Computed values

r²SCAN+rVV10 gives a neutral Ca atom on In's site in clean InN(0001)-2×2 with In adatoms (1.30 nm² cell) (remark: includes a rearrangement of the surface; the polar slab has an unscreened field; the reference's carrier lies at the surface, so it depends on that one's depth) a Bader charge of the Ca atom (in an adatom's place) of 1.23 e, a Bader charge of the Ca atom (in the top atomic layer (a site that bears an adatom)) of 1.49 e, a Bader charge of the Ca atom (in the top atomic layer (a threefold site)) of 1.50 e and a Bader charge of Ca in the third atomic layer of 1.47 e.
HSE06-D3(BJ) on r²SCAN+rVV10 geometries gives a bilayer of GaSe-type Ga2SSe (S-Ga-Ga-Se from the bottom) on H-MoTe2 in AbA CaaC stacking (registry given bottom first, anions in caps, strained to a shared lattice constant a) (remark: not checked against measurements; sensitive to the layer spacing, which this method didn't relax) an energy relative to AbA BccB stacking of 16.08 meV per unit cell.